Relaxed structures from a DFT study of C on Si's site next to N on C's site in SiC (P63mc)

They can include metastable forms and reference structures, such as a clean host or a free molecule. Learned potentials proposed many of the starting structures, and made any amorphous part.

A periodic cell (C200NSi199, charge -1), relaxed in HSE06:
400
Lattice="15.3642 0 0 -7.6821 13.3058 0 0 0 20.1129" pbc="T T T"
Si 0.001 -0.001 0.002
Si 3.072 0 -0.002
Si 12.291 0 0
Si -1.535 2.66 -0.001
Si 1.537 2.659 -0.002
Si -3.073 5.323 -0.001
Si 0 5.321 -0.001
Si -4.61 7.986 -0.001
Si -1.538 7.985 -0.001
Si 1.534 7.983 -0.002
Si 4.607 7.982 -0.001
Si 7.681 7.984 0
Si -6.146 10.646 0.002
Si -3.075 10.647 -0.002
Si 3.07 10.644 -0.001
Si 6.145 10.645 0.002
C 0.005 0.001 1.891
C 3.076 0.002 1.888
C 6.147 0.002 1.884
C 9.22 0.001 1.884
C 12.295 0 1.887
C -1.533 2.661 1.887
C 1.539 2.66 1.887
C 4.611 2.662 1.884
C 7.684 2.663 1.882
C 10.758 2.662 1.885
C -3.071 5.324 1.886
C 0.002 5.322 1.887
C 3.073 5.321 1.886
C 6.147 5.324 1.883
C 9.221 5.325 1.885
C -4.608 7.987 1.887
C -1.536 7.986 1.887
C 1.536 7.984 1.886
C 4.609 7.984 1.885
C 7.684 7.987 1.887
C -6.143 10.65 1.891
C -3.073 10.648 1.887
C -0.001 10.646 1.886
C 3.072 10.645 1.885
C 6.148 10.646 1.89
Si 0.004 1.774 2.522
Si 3.076 1.775 2.521
Si 6.148 1.776 2.514
Si 9.221 1.776 2.513
Si 12.295 1.775 2.516
Si -1.535 4.435 2.518
Si 1.538 4.432 2.521
Si 4.611 4.436 2.515
Si 7.684 4.437 2.513
Si 10.757 4.437 2.515
Si -3.072 7.099 2.518
Si -0.001 7.097 2.517
Si 3.073 7.096 2.516
Si 6.148 7.099 2.515
Si 9.22 7.1 2.516
Si -4.608 9.762 2.522
Si -1.539 9.761 2.521
Si 1.536 9.758 2.516
Si 4.61 9.759 2.515
Si 7.687 9.762 2.522
Si -6.139 12.423 2.528
Si -3.071 12.422 2.521
Si 0.001 12.421 2.515
Si 3.076 12.42 2.515
Si 6.151 12.421 2.522
C 0.007 1.774 4.414
C 3.082 1.778 4.414
C 6.153 1.779 4.405
C 9.225 1.777 4.404
C 12.297 1.775 4.407
C -1.534 4.435 4.409
C 1.54 4.43 4.415
C 4.615 4.439 4.406
C 7.687 4.44 4.404
C 10.759 4.438 4.406
C -3.072 7.1 4.409
C -0.001 7.097 4.41
C 3.074 7.097 4.408
C 6.15 7.103 4.406
C 9.222 7.102 4.407
C -4.607 9.764 4.414
C -1.54 9.764 4.416
C 1.537 9.759 4.408
C 4.611 9.759 4.406
C 7.691 9.766 4.414
C -6.13 12.429 4.426
C -3.066 12.425 4.414
C 0.006 12.422 4.406
C 3.08 12.42 4.406
C 6.157 12.423 4.414
Si 6.154 0.006 5.032
Si 9.227 0.003 5.028
Si 12.301 0.001 5.034
Si -1.53 2.66 5.036
Si 1.543 2.652 5.048
Si 4.618 2.666 5.032
Si 7.69 2.666 5.027
Si 10.762 2.663 5.029
Si -3.069 5.325 5.031
Si 0.002 5.32 5.034
Si 3.076 5.322 5.032
Si 6.152 5.329 5.028
Si 9.224 5.328 5.029
Si -4.608 7.99 5.036
Si -1.538 7.988 5.035
Si 1.536 7.984 5.031
Si 4.611 7.986 5.029
Si 7.687 7.992 5.034
Si 0.001 10.649 5.032
Si 3.075 10.646 5.029
Si 6.149 10.647 5.033
Si -3.078 10.655 5.049
Si 0.014 0.004 5.053
Si 3.091 0.011 5.059
Si -6.136 10.656 5.053
C 0.026 0.003 6.939
C 6.164 0.009 6.916
C 9.233 0.004 6.911
C 12.305 0 6.917
C 1.547 2.641 6.94
C -1.528 2.657 6.919
C 4.626 2.673 6.915
C 7.696 2.67 6.91
C 10.766 2.664 6.914
C -3.068 5.326 6.916
C 0.003 5.317 6.92
C 3.078 5.32 6.916
C 6.156 5.334 6.911
C 9.226 5.331 6.914
C -4.609 7.994 6.919
C -1.54 7.99 6.92
C 1.535 7.983 6.916
C 4.61 7.985 6.914
C 7.689 7.996 6.917
C 3.074 10.645 6.914
C 6.145 10.645 6.912
C -6.131 10.666 6.939
C -3.085 10.665 6.94
C 0 10.651 6.916
C 3.12 0.028 6.955
Si 7.703 0.896 7.543
Si 10.77 0.889 7.545
Si 3.082 3.542 7.547
Si 12.304 3.549 7.547
Si 6.164 3.563 7.543
Si 9.232 3.557 7.542
Si -1.533 6.212 7.546
Si 1.54 6.206 7.544
Si 4.614 6.211 7.543
Si 7.691 6.223 7.545
Si 10.762 6.22 7.547
Si -0.002 8.876 7.544
Si 3.073 8.871 7.544
Si 6.147 8.874 7.547
Si -1.538 11.543 7.547
Si 1.539 11.536 7.543
Si 4.612 11.532 7.547
Si 1.582 0.859 7.62
Si 4.66 0.917 7.58
Si 13.846 0.882 7.565
Si 0.013 3.535 7.552
Si -3.079 8.889 7.552
Si 9.223 8.89 7.565
Si 7.679 11.531 7.56
Si -4.611 11.586 7.621
N 4.872 1.039 9.322
C 7.725 0.901 9.429
C 10.772 0.89 9.435
C 13.844 0.872 9.448
C 0.034 3.506 9.439
C 3.105 3.513 9.432
C 6.179 3.579 9.429
C 9.24 3.561 9.432
C 12.31 3.55 9.437
C -1.529 6.214 9.437
C 1.543 6.197 9.434
C 4.612 6.206 9.433
C 7.693 6.223 9.435
C 10.766 6.225 9.437
C -3.093 8.922 9.439
C -0.008 8.883 9.434
C 3.067 8.868 9.434
C 6.137 8.865 9.437
C 9.213 8.893 9.448
C 1.534 11.536 9.433
C 4.599 11.528 9.437
C 7.648 11.512 9.436
C -1.551 11.578 9.432
C 1.635 0.759 9.532
C -4.672 11.682 9.532
Si 6.159 0.055 10.014
Si 4.663 2.646 10.014
Si 7.705 2.675 10.048
Si 9.238 0.006 10.054
Si -1.52 2.64 10.058
Si 1.584 2.582 10.064
Si 10.771 2.664 10.054
Si -3.066 5.327 10.056
Si 0.011 5.3 10.055
Si 3.084 5.3 10.052
Si 6.16 5.337 10.054
Si 9.229 5.336 10.054
Si -4.62 8.009 10.058
Si -1.551 8.005 10.055
Si 1.53 7.98 10.053
Si 4.605 7.979 10.055
Si 7.688 7.998 10.058
Si 3.066 10.644 10.055
Si 6.133 10.638 10.059
Si -6.161 10.712 10.098
Si -3.118 10.726 10.064
Si -0.015 10.666 10.052
Si -7.631 13.259 10.097
Si 4.624 13.304 10.057
C -5.241 12.941 10.328
C -4.673 13.27 11.78
C 6.13 0.014 11.897
C 9.215 0 11.939
C 1.535 2.649 11.94
C 4.613 2.641 11.897
C 7.686 2.664 11.935
C 10.757 2.662 11.941
C 13.826 2.66 11.944
C -3.072 5.323 11.942
C 0 5.315 11.94
C 3.07 5.313 11.935
C 6.144 5.32 11.939
C 9.22 5.325 11.941
C -1.543 7.988 11.94
C 1.529 7.98 11.939
C 4.6 7.977 11.942
C 7.672 7.977 11.946
C 10.752 7.984 11.944
C -3.084 10.65 11.94
C -0.01 10.648 11.935
C 3.063 10.641 11.942
C 6.131 10.637 11.948
C 4.598 13.301 11.946
C 9.196 10.613 11.967
C 7.643 13.303 11.967
Si 3.069 1.722 12.493
Si 6.143 1.773 12.55
Si 4.606 4.418 12.546
Si -6.164 12.409 12.496
Si -3.12 12.442 12.493
Si -0.018 12.425 12.546
Si -0.008 1.761 12.57
Si 9.219 1.775 12.565
Si 12.292 1.769 12.569
Si -1.538 4.43 12.567
Si 1.537 4.42 12.561
Si 7.682 4.436 12.565
Si 10.755 4.436 12.568
Si -3.078 7.098 12.567
Si -0.007 7.093 12.563
Si 3.067 7.088 12.565
Si 6.139 7.091 12.569
Si 9.214 7.1 12.569
Si 7.669 9.748 12.578
Si -4.625 9.758 12.57
Si -1.55 9.766 12.561
Si 1.525 9.757 12.565
Si 4.598 9.752 12.571
Si 3.064 12.416 12.569
Si 6.131 12.413 12.578
C 3.068 1.749 14.414
C 6.143 1.773 14.444
C 4.603 4.422 14.445
C -6.164 12.409 14.443
C -3.097 12.428 14.414
C -0.015 12.421 14.445
C -0.007 1.769 14.463
C 9.215 1.773 14.458
C 12.287 1.77 14.464
C -1.541 4.432 14.462
C 1.533 4.428 14.455
C 7.679 4.434 14.458
C 10.752 4.434 14.462
C -3.078 7.095 14.462
C -0.007 7.093 14.458
C 3.066 7.09 14.459
C 6.137 7.09 14.462
C 9.213 7.095 14.464
C 7.667 9.749 14.471
C -4.617 9.755 14.463
C -1.545 9.759 14.455
C 1.527 9.755 14.459
C 4.598 9.751 14.465
C 3.062 12.415 14.462
C 6.13 12.41 14.47
Si 1.537 2.647 15.061
Si 4.597 2.645 15.056
Si 7.677 2.658 15.074
Si 10.752 2.659 15.08
Si 13.826 2.656 15.081
Si -0.003 5.317 15.077
Si 3.069 5.313 15.072
Si 6.138 5.314 15.074
Si 9.215 5.322 15.08
Si 12.289 5.321 15.081
Si -1.543 7.984 15.077
Si 1.53 7.98 15.078
Si 4.601 7.978 15.081
Si 7.674 7.979 15.084
Si 10.749 7.985 15.081
Si -0.011 10.646 15.072
Si 3.064 10.641 15.081
Si 6.135 10.639 15.087
Si 9.207 10.649 15.073
Si -3.085 10.653 15.061
Si -4.633 13.293 15.057
Si -1.557 13.304 15.056
Si 1.525 13.304 15.074
Si 4.601 13.301 15.084
Si 7.679 13.294 15.073
C 1.537 2.655 16.957
C 4.602 2.655 16.952
C 7.677 2.659 16.963
C 10.751 2.66 16.969
C 13.824 2.659 16.97
C -0.002 5.32 16.966
C 3.07 5.318 16.963
C 6.14 5.318 16.964
C 9.215 5.321 16.969
C 12.289 5.321 16.97
C -1.54 7.983 16.966
C 1.532 7.981 16.967
C 4.604 7.98 16.97
C 7.677 7.979 16.972
C 10.751 7.982 16.97
C -3.078 10.649 16.957
C -0.006 10.645 16.963
C 3.067 10.643 16.97
C 6.139 10.641 16.975
C 9.212 10.641 16.968
C -4.616 13.302 16.956
C -1.546 13.303 16.952
C 1.529 13.304 16.964
C 4.602 13.304 16.972
C 7.675 13.303 16.968
Si 1.532 0.882 17.59
Si 4.6 0.882 17.585
Si 7.673 0.884 17.588
Si 10.749 0.885 17.596
Si 13.825 0.884 17.597
Si 0.001 3.544 17.591
Si 3.069 3.543 17.589
Si 6.138 3.543 17.588
Si 9.214 3.546 17.595
Si 12.289 3.547 17.597
Si -1.538 6.209 17.596
Si 1.534 6.206 17.594
Si 4.605 6.205 17.594
Si 7.677 6.206 17.596
Si 10.752 6.209 17.597
Si -3.077 8.874 17.591
Si -0.004 8.871 17.594
Si 3.068 8.868 17.597
Si 6.141 8.868 17.6
Si 9.214 8.87 17.597
Si -4.616 11.531 17.59
Si -1.543 11.532 17.589
Si 1.53 11.531 17.595
Si 4.604 11.53 17.6
Si 7.678 11.53 17.597
C 1.535 0.886 19.488
C 4.607 0.886 19.484
C 7.678 0.886 19.484
C 10.753 0.886 19.49
C 13.827 0.886 19.492
C 0.001 3.547 19.488
C 3.072 3.546 19.486
C 6.142 3.546 19.484
C 9.217 3.548 19.488
C 12.291 3.548 19.491
C -1.537 6.21 19.49
C 1.536 6.208 19.488
C 4.607 6.208 19.489
C 7.68 6.208 19.49
C 10.754 6.21 19.491
C -3.074 8.873 19.488
C -0.002 8.871 19.488
C 3.07 8.87 19.49
C 6.143 8.87 19.493
C 9.217 8.871 19.492
C -4.611 11.532 19.488
C -1.539 11.532 19.486
C 1.533 11.531 19.489
C 4.607 11.531 19.493
C 7.68 11.531 19.493
Si 6.143 0 20.108
Si 9.216 0 20.109
Si 4.607 2.659 20.108
Si 7.68 2.66 20.107
Si 10.754 2.661 20.111
Si 3.071 5.32 20.111
Si 6.144 5.321 20.109
Si 9.218 5.323 20.111
Si -0.003 10.645 20.111

A periodic cell (C200NSi199, charge +1), relaxed in DD-r2SCAN (15.1% exact exchange):
400
Lattice="15.3472 0 0 -7.6736 13.2911 0 0 0 20.0951" pbc="T T T"
Si 0.002 0 0.002
Si 3.07 0.001 -0.002
Si 12.278 0 0.001
Si -1.532 2.658 0
Si 1.536 2.658 -0.001
Si 10.743 2.659 -0.001
Si -3.068 5.318 0.001
Si 0.002 5.316 0.001
Si 3.069 5.315 -0.001
Si 9.208 5.317 -0.001
Si -4.604 7.978 0
Si -1.534 7.977 0.001
Si 1.534 7.975 0
Si 4.603 7.974 0.001
Si 7.673 7.976 0.001
Si -6.138 10.635 0.002
Si -3.069 10.635 -0.001
Si -0.002 10.634 -0.001
Si 3.068 10.633 0.001
Si 6.138 10.633 0.003
C 0.006 0.001 1.889
C 3.074 0.003 1.886
C 6.141 0.002 1.883
C 9.211 0.002 1.883
C 12.282 0.001 1.886
C -1.53 2.659 1.886
C 1.538 2.658 1.886
C 4.607 2.66 1.883
C 7.676 2.66 1.88
C 10.747 2.66 1.883
C -3.066 5.319 1.885
C 0.003 5.316 1.888
C 3.07 5.316 1.887
C 6.141 5.319 1.883
C 9.211 5.32 1.883
C -4.602 7.98 1.886
C -1.534 7.979 1.888
C 1.535 7.975 1.886
C 4.605 7.976 1.885
C 7.676 7.979 1.886
C -6.135 10.638 1.889
C -3.069 10.637 1.886
C -0.001 10.635 1.887
C 3.07 10.634 1.885
C 6.142 10.635 1.889
Si 0.005 1.773 2.517
Si 3.074 1.775 2.514
Si 6.143 1.775 2.509
Si 9.212 1.775 2.509
Si 12.282 1.774 2.512
Si -1.532 4.432 2.514
Si 1.537 4.428 2.518
Si 4.608 4.433 2.511
Si 7.677 4.433 2.509
Si 10.746 4.433 2.511
Si -3.068 7.091 2.514
Si 0.001 7.09 2.515
Si 3.07 7.089 2.513
Si 6.141 7.092 2.511
Si 9.211 7.092 2.512
Si 1.535 9.748 2.513
Si 4.605 9.748 2.513
Si -4.602 9.752 2.517
Si -1.536 9.751 2.518
Si 7.678 9.751 2.516
Si -6.131 12.41 2.52
Si -3.065 12.409 2.514
Si 0.003 12.408 2.511
Si 3.073 12.407 2.511
Si 6.144 12.408 2.516
C 0.007 1.772 4.412
C 3.08 1.778 4.41
C 6.147 1.778 4.402
C 9.216 1.776 4.4
C 12.285 1.774 4.404
C -1.531 4.431 4.406
C 1.538 4.423 4.417
C 4.611 4.435 4.404
C 7.68 4.436 4.4
C 10.748 4.434 4.402
C -3.068 7.092 4.406
C 0 7.089 4.409
C 3.07 7.089 4.406
C 6.144 7.096 4.403
C 9.213 7.095 4.404
C 1.535 9.749 4.406
C 4.607 9.749 4.404
C -4.601 9.755 4.412
C -1.54 9.755 4.417
C 7.682 9.756 4.412
C -6.122 12.416 4.42
C -3.06 12.412 4.41
C 0.007 12.409 4.404
C 3.077 12.407 4.403
C 6.151 12.409 4.412
Si 0.013 0.004 5.036
Si 3.091 0.013 5.035
Si 6.151 0.008 5.023
Si 9.218 0.004 5.02
Si 12.286 0.003 5.024
Si 1.542 2.647 5.04
Si -1.529 2.66 5.025
Si 4.616 2.666 5.023
Si 7.684 2.665 5.019
Si 10.75 2.662 5.021
Si -3.066 5.319 5.023
Si 0.002 5.315 5.029
Si 3.074 5.316 5.026
Si 6.147 5.324 5.02
Si 9.214 5.322 5.021
Si -4.601 7.98 5.025
Si -1.536 7.979 5.029
Si 1.535 7.976 5.025
Si 4.606 7.976 5.023
Si 7.679 7.981 5.024
Si -6.13 10.644 5.036
Si -3.076 10.646 5.04
Si 0.001 10.638 5.026
Si 3.071 10.635 5.023
Si 6.142 10.635 5.025
C 0.024 -0.001 6.935
C 3.119 0.029 6.939
C 6.158 0.011 6.911
C 9.224 0.004 6.905
C 12.292 0.001 6.911
C 1.547 2.63 6.947
C -1.525 2.657 6.912
C 4.622 2.671 6.911
C 7.689 2.668 6.904
C 10.755 2.663 6.907
C -3.064 5.321 6.909
C 0.005 5.31 6.916
C 3.074 5.312 6.912
C 6.15 5.329 6.905
C 9.217 5.325 6.907
C -4.601 7.985 6.912
C -1.539 7.983 6.916
C 1.534 7.975 6.911
C 4.605 7.975 6.908
C 7.681 7.988 6.911
C -0.002 10.64 6.912
C 3.07 10.634 6.909
C 6.138 10.633 6.911
C -6.129 10.655 6.935
C -3.088 10.659 6.947
Si 7.699 0.898 7.531
Si 10.758 0.891 7.534
Si 13.827 0.887 7.537
Si 0.011 3.533 7.544
Si 3.081 3.539 7.537
Si 12.288 3.548 7.536
Si 6.161 3.562 7.531
Si 9.223 3.553 7.533
Si -1.531 6.205 7.538
Si 1.538 6.2 7.536
Si 4.609 6.203 7.534
Si 7.685 6.214 7.534
Si 10.751 6.21 7.536
Si -3.074 8.877 7.544
Si -0.001 8.866 7.537
Si 3.069 8.861 7.536
Si 6.138 8.86 7.536
Si 9.216 8.874 7.537
Si -1.534 11.533 7.537
Si 1.537 11.524 7.534
Si 4.603 11.52 7.536
Si 7.665 11.515 7.542
Si 1.581 0.844 7.577
Si 4.661 0.92 7.56
Si -4.618 11.581 7.576
N 4.839 1.022 9.322
C 7.713 0.9 9.42
C 10.765 0.891 9.425
C 13.841 0.885 9.43
C 0.035 3.5 9.433
C 3.097 3.501 9.424
C 12.295 3.547 9.427
C 6.17 3.572 9.42
C 9.229 3.557 9.423
C -1.528 6.207 9.429
C 1.541 6.192 9.427
C 4.606 6.196 9.425
C 7.689 6.22 9.425
C 10.754 6.217 9.427
C -3.091 8.914 9.434
C -0.007 8.873 9.427
C 3.065 8.859 9.426
C 6.133 8.855 9.428
C 9.221 8.888 9.43
C 1.529 11.525 9.425
C 4.596 11.518 9.428
C 7.647 11.505 9.436
C -1.559 11.565 9.424
C 1.695 0.721 9.543
C -4.667 11.742 9.543
Si 9.227 0.006 10.045
Si 6.156 0.055 10.005
Si 4.66 2.647 10.005
Si 7.698 2.673 10.041
Si 10.757 2.664 10.047
Si -3.063 5.321 10.049
Si 0.012 5.303 10.049
Si 3.077 5.299 10.045
Si 6.153 5.331 10.045
Si 9.22 5.327 10.047
Si -1.541 7.993 10.049
Si 1.531 7.973 10.047
Si 4.596 7.968 10.048
Si -0.012 10.649 10.045
Si 3.059 10.631 10.048
Si 1.58 2.609 10.076
Si -1.523 2.656 10.054
Si -4.601 7.987 10.054
Si 7.673 7.984 10.051
Si 6.112 10.618 10.054
Si 9.159 10.635 10.079
Si -3.09 10.698 10.076
Si 7.65 13.248 10.079
Si 4.611 13.287 10.051
C -4.994 13.067 10.213
C -4.67 13.254 11.692
C 6.112 0.016 11.886
C 9.201 0.002 11.927
C 4.604 2.628 11.886
C 1.523 2.655 11.935
C 7.675 2.66 11.925
C 10.743 2.659 11.93
C 13.808 2.655 11.934
C -3.07 5.317 11.932
C -0.003 5.311 11.93
C 3.066 5.306 11.925
C 6.136 5.31 11.927
C 9.209 5.317 11.93
C -1.541 7.976 11.93
C 1.528 7.972 11.929
C 4.597 7.969 11.931
C 7.666 7.969 11.933
C 10.738 7.974 11.934
C -3.079 10.625 11.935
C -0.011 10.637 11.925
C 3.06 10.631 11.931
C 6.126 10.626 11.937
C 9.187 10.617 11.942
C 4.595 13.289 11.933
C 7.649 13.282 11.942
Si 3.05 1.755 12.487
Si 6.139 1.773 12.546
Si 4.6 4.417 12.542
Si -3.095 12.398 12.487
Si -0.015 12.409 12.542
Si -0.015 1.77 12.566
Si 9.207 1.774 12.558
Si 12.271 1.771 12.564
Si -1.538 4.429 12.563
Si 1.531 4.431 12.561
Si 7.674 4.43 12.558
Si 10.742 4.43 12.562
Si -3.073 7.087 12.563
Si -0.005 7.086 12.558
Si 3.064 7.083 12.558
Si 6.13 7.081 12.562
Si 9.203 7.085 12.564
Si -4.614 9.736 12.566
Si -1.537 9.744 12.561
Si 1.526 9.746 12.558
Si 4.59 9.739 12.565
Si 7.65 9.73 12.573
Si -6.191 12.376 12.554
Si 3.058 12.402 12.562
Si 6.112 12.394 12.573
C 3.065 1.747 14.394
C -0.008 1.768 14.447
C 6.137 1.772 14.432
C 9.205 1.772 14.446
C 1.531 4.425 14.446
C 4.599 4.419 14.433
C 7.671 4.429 14.446
C -0.005 7.086 14.447
C 3.064 7.083 14.447
C 6.132 7.084 14.449
C -4.612 9.743 14.448
C -1.542 9.748 14.446
C 1.527 9.746 14.447
C -6.14 12.405 14.431
C -3.094 12.415 14.394
C -0.013 12.407 14.433
C 3.062 12.403 14.449
C 12.273 1.769 14.451
C -1.538 4.428 14.451
C 10.74 4.429 14.45
C -3.074 7.088 14.451
C 9.203 7.087 14.451
C 4.595 9.742 14.452
C 7.664 9.743 14.456
C 6.13 12.4 14.456
Si 6.126 0.001 15.048
Si 4.598 2.647 15.048
Si 9.2 0 15.066
Si 15.338 -0.001 15.069
Si 1.534 2.649 15.053
Si 7.671 2.658 15.066
Si 10.739 2.658 15.072
Si 13.806 2.657 15.074
Si -0.004 5.314 15.072
Si 3.067 5.311 15.066
Si 6.134 5.31 15.066
Si 9.205 5.314 15.073
Si 12.274 5.315 15.074
Si -1.539 7.974 15.072
Si 1.529 7.972 15.07
Si 4.598 7.97 15.073
Si 7.667 7.968 15.076
Si 10.738 7.97 15.074
Si -3.078 10.637 15.053
Si -0.007 10.634 15.066
Si 3.061 10.631 15.073
Si 6.128 10.627 15.079
Si 9.202 10.626 15.069
Si -4.609 13.289 15.057
Si 4.595 13.29 15.076
C 1.537 2.653 16.94
C 4.597 2.653 16.936
C 7.669 2.656 16.949
C 3.068 5.313 16.95
C 6.134 5.313 16.95
C -3.074 10.638 16.94
C -0.004 10.634 16.95
C -4.608 13.289 16.94
C -1.544 13.288 16.936
C 1.529 13.289 16.95
C 10.74 2.657 16.955
C 13.811 2.656 16.955
C -0.001 5.315 16.954
C 9.206 5.316 16.955
C 12.276 5.316 16.956
C -1.537 7.975 16.954
C 1.532 7.974 16.953
C 4.6 7.972 16.955
C 7.67 7.973 16.957
C 10.74 7.975 16.955
C 3.065 10.632 16.955
C 6.134 10.631 16.959
C 9.204 10.634 16.95
C 4.6 13.29 16.957
C 7.672 13.288 16.95
Si 1.533 0.884 17.578
Si 4.6 0.884 17.574
Si 7.667 0.884 17.575
Si 10.738 0.885 17.584
Si 13.81 0.885 17.584
Si 0.001 3.542 17.579
Si 3.068 3.542 17.576
Si 6.133 3.541 17.575
Si 9.205 3.543 17.583
Si 12.276 3.544 17.585
Si -1.536 6.202 17.585
Si 1.534 6.201 17.582
Si 4.601 6.2 17.583
Si 7.67 6.2 17.584
Si 10.741 6.202 17.585
Si -3.071 8.864 17.579
Si -0.002 8.861 17.582
Si 3.066 8.859 17.585
Si 6.135 8.858 17.587
Si 9.205 8.86 17.584
Si -4.607 11.519 17.578
Si -1.539 11.52 17.576
Si 1.531 11.518 17.583
Si 4.599 11.517 17.587
Si 7.669 11.517 17.585
C 1.535 0.886 19.47
C 4.603 0.886 19.467
C 7.671 0.885 19.467
C 10.742 0.886 19.473
C 13.814 0.885 19.474
C 0.003 3.543 19.471
C 3.069 3.543 19.469
C 6.136 3.543 19.467
C 9.208 3.545 19.472
C 12.279 3.545 19.475
C -1.534 6.204 19.476
C 1.535 6.202 19.473
C 4.603 6.202 19.473
C 7.673 6.203 19.473
C 10.743 6.204 19.475
C -3.069 8.864 19.471
C 0 8.862 19.473
C 3.068 8.861 19.474
C 6.137 8.861 19.476
C 9.208 8.863 19.474
C -4.605 11.521 19.47
C -1.536 11.52 19.469
C 1.533 11.519 19.473
C 4.603 11.519 19.476
C 7.673 11.519 19.475
Si 6.138 0.001 20.091
Si 9.207 0 20.092
Si 4.604 2.658 20.091
Si 7.673 2.658 20.09
Si 6.138 5.316 20.092
